Simulation summary

Ba3Ge4Pd7 (C2/m, monoclinic) by r2SCAN -> number of electrons in occupied 5p states per Ba atom 6.0, centroid of the occupied Ba 5p PDOS (E_F = 0) -13.65 eV, number of electrons in occupied 4d states per Pd atom 9.4, centroid of the occupied Pd 4d PDOS (E_F = 0) -3.11 eV, number of electrons in occupied 4s states per Ge atom 1.6, centroid of the occupied Ge 4s PDOS (E_F = 0) -8.75 eV
Ca3MnN8Nb3 (R-3m, rhombohedral) by r2SCAN -> number of electrons in occupied 3d states per Mn atom 5.1, centroid of the occupied Mn 3d PDOS (E_F = 0) -4.15 eV, number of electrons in occupied 4d states per Nb atom 2.9, centroid of the occupied Nb 4d PDOS (E_F = 0) -4.74 eV, number of electrons in occupied 2p states per N atom 4.3, centroid of the occupied N 2p PDOS (E_F = 0) -3.90 eV
Li3O10P2V2 (P-1, triclinic) by r2SCAN+U -> number of electrons in occupied 3d states per V atom 3.0, DOS-weighted average of E − E_VBM over occupied V 3d states -3.29 eV, number of electrons in occupied 3p states per P atom 1.0, DOS-weighted average of E − E_VBM over occupied P 3p states -7.24 eV, number of electrons in occupied 2p states per O atom 5.1, DOS-weighted average of E − E_VBM over occupied O 2p states -4.69 eV
Cu2La5Zn (I4/mcm, tetragonal) by r2SCAN -> number of electrons in occupied 3d states per Zn atom 9.9, centroid of the occupied Zn 3d PDOS (E_F = 0) -7.04 eV
BiClS2Sn (C2/m, monoclinic) by r2SCAN+rVV10 -> number of electrons in occupied 6s states per Bi atom 1.9, DOS-weighted average of E − E_VBM over occupied Bi 6s states -11.06 eV, number of electrons in occupied 6p states per Bi atom 2.2, number of electrons in occupied 5s states per Sn atom 1.9, DOS-weighted average of E − E_VBM over occupied Sn 5s states -5.59 eV, number of electrons in occupied 5p states per Sn atom 1.5
C24H36N2NiO8 (P1, triclinic) by r2SCAN+rVV10 -> number of electrons in occupied 2p states per N atom 3.3, DOS-weighted average of E − E_VBM over occupied N 2p states -5.18 eV, number of electrons in occupied 1s states per H atom 0.6, DOS-weighted average of E − E_VBM over occupied H 1s states -5.87 eV, number of electrons in occupied 3d states per Ni atom 8.3, DOS-weighted average of E − E_VBM over occupied Ni 3d states -1.62 eV
C3CuTi4 (P63/mmc, hexagonal) by r2SCAN -> number of electrons in occupied 3d states per Ti atom 2.8, centroid of the occupied Ti 3d PDOS (E_F = 0) -2.80 eV, number of electrons in occupied 3d states per Cu atom 9.7, centroid of the occupied Cu 3d PDOS (E_F = 0) -3.17 eV, number of electrons in occupied 2p states per C atom 3.4, centroid of the occupied C 2p PDOS (E_F = 0) -3.31 eV
Al4C5Zr2 (R-3m, rhombohedral) by r2SCAN -> number of electrons in occupied 4d states per Zr atom 2.7, number of electrons in occupied 3p states per Al atom 1.5, number of electrons in occupied 2p states per C atom 3.7, centroid of the occupied C 2p PDOS (E_F = 0) -2.76 eV
Ag6Au (R-3m, rhombohedral) by r2SCAN -> number of electrons in occupied 4d states per Ag atom 9.9, centroid of the occupied Ag 4d PDOS (E_F = 0) -4.72 eV, number of electrons in occupied 5d states per Au atom 9.8, centroid of the occupied Au 5d PDOS (E_F = 0) -4.31 eV
Y6MnSn2S14 (P3) by r2SCAN -> number of electrons in occupied 4d states per Y atom 1.7, number of electrons in occupied 3d states per Mn atom 5.3, DOS-weighted average of E − E_VBM over occupied Mn 3d states -2.56 eV, number of electrons in occupied 5s states per Sn atom 1.2, DOS-weighted average of E − E_VBM over occupied Sn 5s states -8.92 eV, number of electrons in occupied 5p states per Sn atom 1.9
C4Sc5Ta (C2/m, monoclinic) by r2SCAN -> number of electrons in occupied 3d states per Sc atom 1.7, centroid of the occupied Sc 3d PDOS (E_F = 0) -1.96 eV, number of electrons in occupied 5d states per Ta atom 3.6, number of electrons in occupied 2p states per C atom 3.5, centroid of the occupied C 2p PDOS (E_F = 0) -2.45 eV
AlBa8Sn2 (C2/m, monoclinic) by r2SCAN -> number of electrons in occupied 5p states per Sn atom 4.3, centroid of the occupied Sn 5p PDOS (E_F = 0) -1.48 eV
BaNiP (P21/c, monoclinic) by r2SCAN -> number of electrons in occupied 5p states per Ba atom 6.0, centroid of the occupied Ba 5p PDOS (E_F = 0) -13.91 eV, number of electrons in occupied 3d states per Ni atom 9.0, centroid of the occupied Ni 3d PDOS (E_F = 0) -2.13 eV, number of electrons in occupied 3p states per P atom 4.4, centroid of the occupied P 3p PDOS (E_F = 0) -3.38 eV
Sc2ZrAl3 (Imma) by r2SCAN -> number of electrons in occupied 3d states per Sc atom 1.9, centroid of the occupied Sc 3d PDOS (E_F = 0) -1.63 eV, number of electrons in occupied 4d states per Zr atom 3.2, centroid of the occupied Zr 4d PDOS (E_F = 0) -1.78 eV, number of electrons in occupied 3p states per Al atom 2.4, centroid of the occupied Al 3p PDOS (E_F = 0) -2.59 eV
Cl2HgITl (P21/m, monoclinic) by r2SCAN+rVV10 -> number of electrons in occupied 6s states per Tl atom 2.0, DOS-weighted average of E − E_VBM over occupied Tl 6s states -3.33 eV, number of electrons in occupied 6p states per Tl atom 0.9, number of electrons in occupied 5d states per Hg atom 9.9, DOS-weighted average of E − E_VBM over occupied Hg 5d states -5.68 eV, number of electrons in occupied 5p states per I atom 5.2
GaSnZr (Cmcm, orthorhombic) by r2SCAN -> number of electrons in occupied 5s states per Sn atom 1.3, centroid of the occupied Sn 5s PDOS (E_F = 0) -7.61 eV, number of electrons in occupied 5p states per Sn atom 2.6, centroid of the occupied Sn 5p PDOS (E_F = 0) -3.40 eV
B3MoSc (Cmcm, orthorhombic) by r2SCAN -> number of electrons in occupied 3d states per Sc atom 1.9, centroid of the occupied Sc 3d PDOS (E_F = 0) -3.01 eV, number of electrons in occupied 4d states per Mo atom 5.0, centroid of the occupied Mo 4d PDOS (E_F = 0) -3.35 eV, number of electrons in occupied 2p states per B atom 2.5, centroid of the occupied B 2p PDOS (E_F = 0) -4.30 eV
As2CoNb (Pnma, orthorhombic) by r2SCAN -> number of electrons in occupied 4d states per Nb atom 4.4, centroid of the occupied Nb 4d PDOS (E_F = 0) -2.84 eV, number of electrons in occupied 3d states per Co atom 7.9, centroid of the occupied Co 3d PDOS (E_F = 0) -1.92 eV, number of electrons in occupied 4s states per As atom 1.6, centroid of the occupied As 4s PDOS (E_F = 0) -11.83 eV
BiMg3Pd (P21/m, monoclinic) by r2SCAN -> number of electrons in occupied 4d states per Pd atom 9.6, centroid of the occupied Pd 4d PDOS (E_F = 0) -3.33 eV, number of electrons in occupied 6s states per Bi atom 1.9, centroid of the occupied Bi 6s PDOS (E_F = 0) -11.15 eV, number of electrons in occupied 6p states per Bi atom 4.5, centroid of the occupied Bi 6p PDOS (E_F = 0) -2.67 eV
BPt2Rh4Zr2 (I4/mmm, tetragonal) by r2SCAN -> number of electrons in occupied 2p states per B atom 2.5, centroid of the occupied B 2p PDOS (E_F = 0) -5.36 eV
Sc4Se2SiTe (P2/m, monoclinic) by r2SCAN -> number of electrons in occupied 5p states per Te atom 4.6, centroid of the occupied Te 5p PDOS (E_F = 0) -4.30 eV, number of electrons in occupied 4p states per Se atom 4.8, centroid of the occupied Se 4p PDOS (E_F = 0) -4.77 eV
Ta3Zn3C (Fd-3m) by r2SCAN -> number of electrons in occupied 5d states per Ta atom 4.2, centroid of the occupied Ta 5d PDOS (E_F = 0) -2.77 eV, number of electrons in occupied 3d states per Zn atom 9.9, centroid of the occupied Zn 3d PDOS (E_F = 0) -7.61 eV, number of electrons in occupied 2p states per C atom 3.3, centroid of the occupied C 2p PDOS (E_F = 0) -4.80 eV
Mg3Ge2 (P43212) by r2SCAN -> number of electrons in occupied 4s states per Ge atom 1.7, centroid of the occupied Ge 4s PDOS (E_F = 0) -8.66 eV, number of electrons in occupied 4p states per Ge atom 3.9, centroid of the occupied Ge 4p PDOS (E_F = 0) -3.11 eV
Au3CoLa4 (P4/mmm, tetragonal) by r2SCAN -> number of electrons in occupied 5d states per Au atom 9.6, centroid of the occupied Au 5d PDOS (E_F = 0) -4.90 eV
GeHfPd (P-62m, hexagonal) by r2SCAN -> number of electrons in occupied 4p states per Ge atom 3.1, centroid of the occupied Ge 4p PDOS (E_F = 0) -3.57 eV
C14H18CoN12O8 (P-1, triclinic) by r2SCAN+rVV10 -> number of electrons in occupied 2p states per N atom 3.0, DOS-weighted average of E − E_VBM over occupied N 2p states -5.32 eV, number of electrons in occupied 1s states per H atom 0.5, DOS-weighted average of E − E_VBM over occupied H 1s states -7.38 eV
CuPtZn2 (I4/mmm, tetragonal) by r2SCAN -> number of electrons in occupied 5d states per Pt atom 9.4, centroid of the occupied Pt 5d PDOS (E_F = 0) -3.71 eV, number of electrons in occupied 3d states per Cu atom 9.8, centroid of the occupied Cu 3d PDOS (E_F = 0) -3.26 eV, number of electrons in occupied 3d states per Zn atom 10, centroid of the occupied Zn 3d PDOS (E_F = 0) -7.74 eV
Br4I2SeTl2 (I4/m, tetragonal) by r2SCAN+rVV10 -> number of electrons in occupied 6s states per Tl atom 2.0, DOS-weighted average of E − E_VBM over occupied Tl 6s states -3.57 eV, number of electrons in occupied 6p states per Tl atom 0.8, number of electrons in occupied 4p states per Se atom 3.3, number of electrons in occupied 5p states per I atom 5.1, DOS-weighted average of E − E_VBM over occupied I 5p states -1.31 eV
GaMnZn3 (C2/c, monoclinic) by r2SCAN -> number of electrons in occupied 3d states per Mn atom 5.8, centroid of the occupied Mn 3d PDOS (E_F = 0) -2.88 eV, number of electrons in occupied 3d states per Zn atom 10, centroid of the occupied Zn 3d PDOS (E_F = 0) -7.84 eV, number of electrons in occupied 4s states per Ga atom 1.6, centroid of the occupied Ga 4s PDOS (E_F = 0) -6.93 eV
Ga2NiPt (C2/m, monoclinic) by r2SCAN -> number of electrons in occupied 4p states per Ga atom 2.2, centroid of the occupied Ga 4p PDOS (E_F = 0) -4.43 eV
GeSn4Te5 (I4, tetragonal) by r2SCAN+rVV10 -> number of electrons in occupied 5s states per Te atom 1.8, DOS-weighted average of E − E_VBM over occupied Te 5s states -11.63 eV, number of electrons in occupied 5p states per Te atom 4.3, DOS-weighted average of E − E_VBM over occupied Te 5p states -3.17 eV
Cl6Cs2InMn (R-3m, rhombohedral) by r2SCAN+U+rVV10 -> number of electrons in occupied 5p states per Cs atom 6.0, DOS-weighted average of E − E_VBM over occupied Cs 5p states -8.49 eV, number of electrons in occupied 3d states per Mn atom 5.2, DOS-weighted average of E − E_VBM over occupied Mn 3d states -4.48 eV, number of electrons in occupied 5s states per In atom 1.4, DOS-weighted average of E − E_VBM over occupied In 5s states -4.08 eV